First-principles data

| crystal | symmetry | functional | result |
|---|---|---|---|
| WCo3 | I4/mmm | DFT-r2SCAN | volume magnetization μ_0M 0.55 T; spin polarization at the Fermi level -29 % |
| AlAg3F8 | P1 | DFT-HSE06 | calculated band-gap energy 0.46 eV |
| Ga3ZnHf3 | C2/m | DFT-r2SCAN | D(E_F) 0.40 per eV per atom |
| CaPbSn2S4 | P2/m | r²SCAN+rVV10 shifted to the HSE06 gap | n_b(589 nm) 4.10; refractive index for 589 nm light polarised at an angle of 49° to the a-axis 4.19; refractive index at 30° from [001] at a wavelength of 589 nm 4.23 |
| TiThAsO | P4/nmm | DFT-r2SCAN | density of states at the Fermi energy including spin-orbit interaction 0.19 per eV per atom |
| Sr2LaBiO6 | C2/m | DFT-r2SCAN | conduction-band effective mass at 15° from the a axis 0.49 mₑ; m_e*[010] 0.56 mₑ; electron effective mass at 15° from c* 0.60 mₑ |
| ZnRh3Sc2 | P-3m1 | DFT-r2SCAN | bulk modulus B 161 GPa |
| Zr8Sb | I4/mmm | DFT-r2SCAN | C_abs/V of a small sphere in water (400–700 nm) 14 μm²/μm³; C_abs/V of a small sphere in water (700–1350 nm) 4.4 μm²/μm³ |